Task: estimate the DFT-PBEsol result for orthorhombic Au₅Ag₆Sn (001) [No. 71] (18.4 Å thick film).
Answer: work function 4.7 eV

Q: What does r2SCAN+rVV10 give for the (100) surface of NiAg2Cu4 [I4mm] (4.1 Å film) (remark: doubtful: the cells may differ in a second way, such as a distortion that only some of them made, so their differences needn't come from the stated change)?
A: The work function is 4.3 eV.

Q: What does HISS give for orthorhombic HfTi₅Ga₆ (001) [No. 71] (17.9 Å thick film)?
A: The work function is 4.2 eV.

Task: estimate the r2SCAN+SOC result for tetragonal VW₄Si₃ (100) [No. 140] (9.6 Å thick film).
Answer: work function 4.8 eV

Q: What does DFT-PBEsol give for orthorhombic Hf₂ZrRhAu₂Al₃ (010) [No. 38] (5.8 Å thick film)?
A: The work function is 3.7 eV.

Q: What does DFT-r2SCAN give for tetragonal LaPdNiSb₂ (100) [No. 129] (6.8 Å thick film)?
A: The work function is 4.0 eV.

Q: What does HISS give for the (110) surface of MgSc2Co [P4/mmm] (8.8 Å film)?
A: The work function is 3.6 eV.

Task: estimate the DFT-PBEsol result for the (010) surface of Mn2TiS4 [C2/m] (6.6 Å film).
Answer: work function 5.0 eV